We ran vdW-DF2 on a (001) slab of Ti<sub>2</sub>Sn in I4/mmm (4.5 Å slab) and found that its E<sub>vac</sub> − E<sub>F</sub> is 2.67 eV.
When a (100) slab of Pt<sub>2</sub>CuZn in I4/mmm (5.9 Å slab) is calculated with r2SCAN+SOC, the E<sub>vac</sub> − E<sub>F</sub> is 5.07 eV.
We ran hybrid DFT (HSE06) on a neutral V<sub>Se</sub> center in a sheet of ZrTiSe<sub>2</sub>Te<sub>2</sub> (36-atom host supercell) and found that its E<sub>vac</sub> − E<sub>F</sub> is 4.80 eV.
When a (110) slab of Pd<sub>8</sub>Si<sub>2</sub>P in C2/m (7.7 Å slab) is calculated with DFT (r2SCAN), the E<sub>vac</sub> − E<sub>F</sub> is 4.49 eV.
When the (100) surface of LaCu2GaGe in P4/nmm (6.3 Å film) is calculated with hybrid DFT (HSE06), the E<sub>vac</sub> − E<sub>F</sub> is 3.63 eV.
When a (010) film of Y3Si (about 14 Å thick) is calculated with hybrid DFT (HSE06) (remark: doubtful: this k-mesh is coarse for a metal), the E<sub>vac</sub> − E<sub>F</sub> is 3.06 eV.
We ran DFT (LDA) on a (101) slab of Sc<sub>5</sub>Au<sub>4</sub>In in P4/mmm (6.6 Å slab) and found that its E<sub>vac</sub> − E<sub>F</sub> is 3.84 eV.
When the (11-20) surface of GdAl2Si2 in P-3m1 (8.3 Å film) is calculated with DFT (PBEsol), the E<sub>vac</sub> − E<sub>F</sub> is 3.94 eV.